Calculations on a Ge dangling bond (backed by two Si and one Ge) with added SH near the interface of SiO2 on relaxed Si0.25Ge0.75(001) (1.4 Å into the Si0.25Ge0.75 from interface 1) with DFT-r2SCAN (remark: one site in one model; its depth differs with its charge; this method missed its lab check) yield a d(S-H), q = 0 of 1.343 Å, a harmonic S-H bond-stretching frequency, q = 0 of 2675 1/cm, an anharmonic S-H stretch vibration wavenumber, q = 0 of 2581 1/cm, a S-D stretch frequency in the harmonic approximation, charge state 0 of 1921 1/cm and an anharmonic S-D LVM wavenumber, q = 0 of 1872 1/cm.